Simulation summary

In2AlN2Sb [P3m1, no. 156] | r2SCAN (remark: doubtful) | near-Fermi-level density of states (DOS, window half-width ≈ 0.4 eV): 0.149 states/eV per atom
MoRu [Pmma, no. 51], fixed MoPt cell | MS-PBEl (remark: doubtful) | average electron speed at the Fermi level: 3.517 10⁵ m/s
Ti4Nb7Mo [I4/mmm, no. 139] | SevenNet-l3i5 (machine-learned potential) (remark: without LO-TO splitting) | highest phonon wavenumber at q = 0 (without LO–TO splitting): 187 cm⁻¹
MoVS2Se2 [P3m1], at 4 GPa | r2SCAN+D3(BJ) | lowest zone-center optical phonon frequency (negative if imaginary): 40.13 cm⁻¹
BeZn4Se2Te3 [Cm], at 2 GPa | HSE06 | volume: 24.3 Å³ per atom
ZrNiSi [P-62m, no. 189] | r2SCAN | near-Fermi-level density of states (DOS, window half-width ≈ 0.2 eV): 0.490 states/eV per atom
AgCu5 [P4/mmm], +0.75% uniaxial strain along [110] | EAM (force field) | lowest zone-center optical phonon frequency (negative if imaginary): 77.19 cm⁻¹
Li2SnN2 [P-3m1, no. 164] | QSGW | calculated smallest direct gap: 4.030 eV
HfRh2Pd [P4/mmm, no. 123] | HSE06 | elastic constant C13: 171.4 GPa | elastic constant C33: 339.1 GPa | elastic constant C44: 142.8 GPa | Hill-averaged Poisson ratio: 0.282 | polycrystalline longitudinal sound velocity: 5.306 km/s | vt (polycrystal): 2.925 km/s
Cs3Cl2Br [P-3m1, no. 164] | WC (remark: doubtful: it includes the strain energy of another functional's geometry) | formation energy: -2.18 eV per atom
LaYRuPd [F-43m, no. 216] | HSE06 (remark: doubtful: it includes the strain energy of another functional's geometry) | formation energy: -0.60 eV per atom
In2Se [P-3m1], -0.5% biaxial strain in the (11-20) plane | LDA (remark: without LO-TO splitting) | highest phonon wavenumber at q = 0 (without LO–TO splitting): 139 cm⁻¹
ordered Ge0.75Si0.25 [R3m, no. 160], (0001)-plane biaxial strain: -1% | r2SCAN | calculated smallest direct gap: 0.812 eV
Li2Ga2Se3Te [C2], +2% biaxial strain in the (010) plane | HSE06 | calculated smallest direct gap: 2.877 eV
NiAu8 [I4/mmm, no. 139] | PET-OMat-S (machine-learned potential) | bulk modulus K: 139 GPa
Nb4VCrC2N4 [Cm, no. 8], (100)-plane biaxial strain: -1.5% | PBEsol (remark: without LO-TO splitting) | highest phonon wavenumber at q = 0 (without LO–TO splitting): 734 cm⁻¹